SCAN predicts that TiC in I4/mmm has a density of states within about 0.4 eV of the Fermi energy of 0.138 states/eV per atom.